formula & symmetry & method & remark & highest-frequency Γ mode without LO–TO splitting [cm^-1] \\
\hline
Sr$_{3}$ScRhO$_{6}$ & R$\bar{3}$c & r²SCAN & without LO-TO splitting & 615 \\